Formula	Space group	System	Theory	Remark	Result
L10 CuNi	-	-	WC	-	average DOS within approximately ±0.2 eV of the Fermi level 1.466 states/eV per atom; average Fermi velocity 2.484 10⁵ m/s
Al3S4	Fd-3m, cubic	V_S (q = 0) defect, in the aluminum-rich limit, using a cell of 56 atoms	DFT-PBEsol	doubtful	formation energy E_f 0.58 eV
CoFe2Ni	P4/mmm, tetragonal	-	EAM (force field)	-	bulk modulus B_0 157 GPa
ordered GaP0.25As0.5Sb0.25	R3m, rhombohedral	-	PBE+D4	-	average DOS within approximately ±0.4 eV of the Fermi level 0.038 states/eV per atom
CdI2-type HfSe2	-	sheet, layer number N = 1	optB88-vdW	-	E_vac − E_VBM 5.86 eV
Al2O3	-	(0001) film, around 13 angstroms thick, outermost aluminum swapped out for indium	DFT (LDA)	-	calculated band-gap energy 2.03 eV
FeNiPt2	P4/mmm, tetragonal	(1 1 0) surface, 3.8 Å thin film	DFT-PBE	-	magnetization M 1.24 μB per atom
TiSnTe4	Imma	-	DFT-PBE	-	E_form -0.37 eV/atom